DFT results

r2SCAN gives AlB3N4 [R3m] a formation energy of -1.1 eV per atom. LDA gives the (100) surface of SrPdAuSn2 [P4/nmm] (9.3 Å film) (remark: doubtful: it includes the strain energy of another functional's geometry) a surface energy of 1.0 J/m². N12 gives KVF2Cl2 [P4/mmm] a density of states within about 0.4 eV of the Fermi level of 0.456 states/eV per atom, a spin polarisation near the Fermi level of 99.95 % and a largest spin moment on one atom of 1.819 μB. r2SCAN-L gives the (010) surface of Pt5PdGe2Si [Amm2] (22.8 Å film) (remark: doubtful: it includes the strain energy of another functional's geometry) a surface energy of 1.1 J/m². PET-OMat-S (machine-learned potential) gives Sn3Ge3Si5C [Cm] a shear modulus (Hill average) of 41.62 GPa, a Young's modulus (Hill average) of 103.6 GPa, a highest zone-centre vibration of the computed cell of 509.0 cm⁻¹, an energy of mixing from Sn6Si5C and Ge6Si5C in the Cm structure of -2.181 meV/atom, a Poisson's ratio (Hill average) of 0.244 and a Vickers hardness (empirical estimate) of 6.285 GPa. r2SCAN gives a neutral Ag vacancy (next to 8 Ag and 4 Pd) in Pd2Ag5 [P-1] (28-atom cell, Ag-rich) a formation energy of 1.1 eV. HSE06 predicts that Hf2MoC2N [Imm2] has a density of states within about 0.4 eV of the Fermi level of 0.275 states/eV per atom. r2SCAN+rVV10 predicts that Ti3MoAl2 [P-3m1] has a density of states within about 0.2 eV of the Fermi level of 0.392 states/eV per atom. r2SCAN predicts that an Al-for-Ge substitution in a sheet of GeSe (11.1% Al) has a calculated widest gap near the Fermi level of 1.933 eV and a calculated gap between filled and empty levels of 0.000 eV. HSE06 predicts that Sc4AgCu [P4/mmm] has a density of states within about 0.4 eV of the Fermi level of 0.755 states/eV per atom, a spin polarisation near the Fermi level of 6.69 % and a largest spin moment on one atom of 0.430 μB. r2SCAN predicts that a Fe-for-Ge substitution in Zr4Co7Ge6 [Im-3m] (1 in 12) has a substitution energy of 1.7 eV. HSE06 predicts that a (110)-oriented CoPtZn2 surface [Fm-3m] (8.3 Å film) (remark: doubtful) has a spin polarisation near the Fermi level of -5.75 %. sX-LDA gives the (110) surface of LiTlSe2 [I-42d] (4.2 Å film) a calculated smallest direct gap of 2.170 eV. r2SCAN+D4 gives neutral interstitial Ag in LiAgCl2 [P-4m2] (32-atom cell, from the pure elements) (remark: doubtful: it includes the strain energy of another functional's geometry) a formation energy of 2.0 eV. PET-MAD-S 1.6 (machine-learned potential) gives a (11-20)-oriented TiTa2Ru4Al surface [R-3m] (4.3 Å film) a surface energy of 2.5 J/m². DD-r2SCANH predicts that SO3 [P2_1/c] has a calculated widest gap near the Fermi level of 9.997 eV and a calculated gap between filled and empty levels of 9.997 eV. LDA gives a Na-for-Ca substitution (20-fold site) in CaNi2Ga [C2/m] (1 in 9) a density of states within about 0.4 eV of the Fermi level of 0.525 states/eV per atom. LDA gives the (111) surface of Cs2PoI6 [Fm-3m] (13.5 Å film) an ionization energy of 6.1 eV. r2SCAN+D3(BJ) gives O substituting for Br in a sheet of RhTeBr (1 in 12) an electron affinity of 4.9 eV. HISS predicts that BaSr2SnN [P2/m] has a density of states within about 0.4 eV of the Fermi level of 0.777 states/eV per atom. HSE06 gives a neutral H monovacancy (site 3 of 3) in BaH4O3 [Pmc2_1] (32-atom cell) a mean outward shift of the defect site's first shell of neighbours of -0.178 Å and a largest shift of a host atom of 0.388 Å. HSE06 gives a (11-20)-oriented Ti2V2C3N surface [R-3m] (7.4 Å film) a density of states within about 0.2 eV of the Fermi level of 0.271 states/eV per atom. r2SCAN predicts that NiCo3B2 [Fmm2] has a density of states within about 0.4 eV of the Fermi level of 0.731 states/eV per atom, a spin polarisation near the Fermi level of -59.01 % and a largest spin moment on one atom of 1.379 μB. TM predicts that Pt8AgAu [P2/m] has a formation energy of 0.0 eV per atom.